| Formula | Space group | Method | Magnetic moment [Bohr magnetons per atom] |
|---|---|---|---|
| Cs3Bi2V3O12 (cesium bismuth vanadium oxide) | P63, no. 173 | r²SCAN | 0.00 |
| H4Mg3O | P3m1, no. 156 | r²SCAN | 0.00 |
| Na3Sc2Se3 | R-3m | r²SCAN | 0.00 |
| Br4K6O2 | R-3c, no. 167 | r2SCAN+rVV10 | 0.00 |
| GeNaO5Ta | C2/c, no. 15 | r2SCAN+rVV10 | 0.00 |
| GeLi4Na2S2Sb | I-4m2, no. 119 | vdW-DF3-opt2 | 0.00 |
| silicon monoselenide (SiSe) | P63mc, no. 186 | HSE | 0.00 |
| ScMg3Al5C6 | Cm | r2SCANh | 0.00 |
| AlLu5O12Te | C2, no. 5 | HSE | 0.00 |
| LiY3MgAs4 (lithium yttrium magnesium arsenide) | R3m, no. 160 | r2SCAN+rVV10 | 0.00 |
| ZnFeS2 (zinc iron sulfide) | P-4m2, no. 115 | r²SCAN | 0.00 |
| BiPd4Te7 | R3 | r²SCAN | 0.00 |